Calculated properties

crystal; space group; case; method; remark; result
a-SiO₂ (1.4 free OH nm⁻²); -; "etch step (*O)2SiF2 + H2O(g) → (*O)SiF2(OH) + *OH (H2O breaking the Si-O back bond; once the site has reacted with 1 HF), reacting Si: initial d(Si-F) = 1.58, 1.58 Å, d(Si-O) = 1.59, 1.61 Å, 1.61 Å bond broken, 1.45 nm² supercell"; HSE06-D3(BJ)//r2SCAN+rVV10; "one patch of a glass that a learned potential made; one site of one small amorphous model; the surface is metastable, as it has a lower form"; "calculated thin-slab energy gap before the reaction step, taking surface states into account 7.12 eV; vacuum-aligned HOMO level of the starting slab -9.14 eV; lowest unoccupied orbital energy of the initial slab on the absolute vacuum scale -2.01 eV; calculated electronic gap of the thin slab model at the TS geometry, counting surface states 7.00 eV; calculated thin-slab band gap including surface states with the products adsorbed 7.08 eV"
CH₃C(C)CH(a) → CH₃CC(a) + CH(a), RuAl(110), Al/Ru termination; -; -; harmonic transition-state theory on rev-vdW-DF2; this method missed its lab check on barriers; "log10(k_f/s⁻¹) at 200 °C 5.6; log10(k_f/s⁻¹) at 300 °C 7.0; log10(k_f/s⁻¹) at 400 °C 7.9; log10 of the site-normalized backward rate constant in s⁻¹ at unit coverages, 300 °C 3.0"
alpha-Al₂O₃; #167; C replacing Al next to Cl replacing O, most stable configuration of each charge state; DD-r2SCAN; not checked against measurements; "minimum principal component of the elastic dipole tensor for q = 0 (positive = expansive) 14.9 eV; second-largest principal component of the elastic dipole tensor for charge state 0 (positive if the defect expands the lattice) 18.5 eV; largest eigenvalue of the defect force-dipole tensor at charge 0 (positive when the defect expands the lattice) 26.5 eV"
rock salt-type Zn₀.₆₇Mg₀.₃₃O:Ca (8.33% of cations); -; zero external stress, random alloy modelled by one Zn₂₈Mg₁₆Ca₄O₄₈ SQS; PBEsol; the same calculation in r2SCAN+rVV10 missed its lab check; total energy difference with respect to the wurtzite phase 33.7 meV per formula unit
GaP; F-43m; recoiling Ga atom, bonded to 4 P, 144-atom cell at 0 K, kicked about 3° off [-1-1-1], 68° from pointing at a bonded neighbour, on a line that passes 2.1 Å from the P atom 4.0 Å ahead; r2SCAN molecular dynamics; not checked against measurements; stored energy of the relaxed damage for a recoil energy of 9.95 eV 6.43 eV
bare (100)-oriented copper surface; -; "surface Cu atom (bonded to 8 Cu, and to C of the adsorbate; 0.1 Å above the adsorbate-free surface's top heavy atom; one of 4 alike) beside intact adsorbed Mo(CO)6, adsorbate coverage of 0.99 per nm²"; RPBE ΔSCF on r2SCAN+rVV10 geometries; "its lab check passed, but had no case like this; at best metastable, as a reacted form is lower"; "Cu 2p3/2 core-level binding energy (CLBE, Fermi-level reference, aligned to one measured peak) 933.09 eV; copper 2p3/2 core-electron binding energy shift (ΔCEBE) from the same level in the substrate 0.28 eV"
bare In₀.₅Ga₀.₅As(110) surface; -; F atom (bonded to Ga and In of the surface) of reacted NF3 (split into F2N (on As) and F (on Ga and In)), adsorbate coverage of 0.69 per nm²; HSE06 ΔSCF on r2SCAN+rVV10 geometries; "its lab check passed, but had no case like this; the alloy is an ordered stand-in; other products may be lower"; BE(F 1s) relative to E_vac of the surface prior to adsorption (single-line experimental calibration) 689.14 eV
non-crystalline In-Ga oxide of metal composition In:Ga = 2:1; -; In atom (bonded to 7 O at 2.06 to 2.55 Å), defect-free, melt-quenched sample 8; HSE06 on r2SCAN geometries; "such values missed their lab check, which had only other elements; a learned potential made the glass; the sign means little, as η is near 1"; ¹¹⁵In NMR quadrupolar coupling parameter C_Q 184 MHz
bare InAs(110) surface; -; "Zn atom (in C2H5Zn; bonded to C, and to As of the surface) of the adsorbed product of the step ZnEt2 → ZnEt* + Et*, adsorbate coverage of 0.64 per nm²"; r2SCAN ΔSCF on r2SCAN+rVV10 geometries; "not checked against measurements; the product may have lower forms"; "Zn 2p3/2 core-level shift vs. Zn bonded to 2 C in gas-phase diethylzinc -1.14 eV; initial-state part of the Zn 2p3/2 shift (relative to Zn bonded to 2 C in gaseous ZnEt2) 1.01 eV; final-state (screening) part of the Zn 2p3/2 shift (relative to Zn bonded to 2 C in gaseous ZnEt2) -2.15 eV"
slab of Ge(111) whose top-layer atoms are each capped with one H; -; etch step (*Ge)GeH(OH)2 + HCl(g) → *GeH + GeHCl(OH)2(g) (HCl breaking the last Ge-Ge back bond), lateral cell size: 1.25 nm²; HSE06-D3(BJ)//r2SCAN+rVV10 with a ωB97M-V cluster correction; not checked against measurements; "E_ads = E(surface + reactant) − E(surface) − E(reactant) -0.32 eV; overall reaction energy (isolated reactants to isolated products) -0.09 eV; energy of the adsorbed products relative to the separated reactants -0.38 eV; energy required to desorb the volatile reaction product 0.29 eV"
vitreous LaAlO₃; -; reaction Al-O + NH3 → Al-NH2 + H-O of one molecule with one Al-O bond, at one 1.78 Å bond picked for a low transition state and for a low product, with the attacked Al bonded to 4 O, and the leaving O to 3 Al and 1 La at angles of 91°, 92° and 175° to the bond; transition-state theory on r2SCAN+rVV10; "not checked against measurements; a learned potential made the glass; other bonds change too; no tunnelling or back reaction"; "log₁₀ A (pre-exponential factor A in s⁻¹, with zero-point correction, 25 °C) 15.1; log₁₀ A (pre-exponential factor A in s⁻¹, with zero-point correction, 400 °C) 14.0; log₁₀ A (pre-exponential factor A in s⁻¹, with zero-point correction, 900 °C) 13.6"
an extra Ir atom in hydrogenated amorphous silicon, with 10% H; -; charge 0, mean over cells; r2SCAN; a learned potential made the glass; "total magnetic moment in the initial state of migration 1 μB; shortest interatomic distance to Ir in the initial state of migration 2.29 Å; E_strain(IS) of the amorphous host, migration 1.46 eV"
Mo(N(CH₃)₂)4 adsorbed on Mo(321) precovered with 5.4 Si per nm²; -; periodic surface cell of 1.67 square nanometres; optB88-vdW//rev-vdW-DF2; "the same calculation in rev-vdW-DF2 missed its lab check on clean surfaces; an adsorbed state may be short-lived; the clean surface was searched harder than the layer; it binds differently on the clean surface"; change in adsorption energy relative to the clean surface (positive = weaker binding) 2.84 eV
amorphous Ga-Zn oxide (Ga:Zn = 2:1); -; O atom (bonded to 3 Ga at 1.86 to 1.92 Å), defect-free, quenched sample 5; r2SCAN; "such values missed their lab check; a learned potential made the glass"; "¹⁷O quadrupole coupling constant (C_Q) 5.27 MHz; EFG asymmetry parameter η 0.37"
non-crystalline In-Zn oxide of metal composition In:Zn = 1:5; -; "Zn atom (bonded to 4 O; 3.15 Å from the defect) at interstitial H (charge -1; as H on metal; nearest metals Zn at 1.6 Å, In at 1.9 Å, Zn at 2.2 Å, Zn at 3.1 Å and In at 3.2 Å)"; HSE06 on r2SCAN geometries; "such values missed their lab check; a learned potential made the glass; usually not the lowest form at this charge; includes a lasting rearrangement of the glass"; ⁶⁷Zn C_Q -12.2 MHz
BAs; #216; under [100] uniaxial compressive stress; r2SCAN; -; "compressive true stress σ_true at 0.8% compressive strain 2.10 GPa; compressive true stress σ_true at 2% compressive strain 5.24 GPa; compressive true stress σ_true at 4% compressive strain 10.4 GPa; compressive true stress σ_true at 6% compressive strain 15.3 GPa; compressive true stress σ_true at 8% compressive strain 19.9 GPa; compressive true stress σ_true at 10% compressive strain 23.8 GPa"